Compound, Symmetry, System, Method, Remark, Net spin on all the Ga atoms [electrons], Net spin on all the In atoms [electrons], Net spin on all the Li atoms [electrons], Net spin on all the N atoms [electrons], Net spin on all the O atoms [electrons], Net spin on all the Zn atoms [electrons]
InGaZnO4, P2/m, "Li-N pair (Li_Zn–N_O), row-ordered Ga/Zn, q = +1, S = 1/2, O site coordinated by 2 Ga and 2 Zn (mean distance 2.03 Å), approximately C1 symmetry", PBEsol on HSE06 geometries, this charge is never the stable one, 0.02, 0.00, 0.00, 0.46, 0.47, 0.05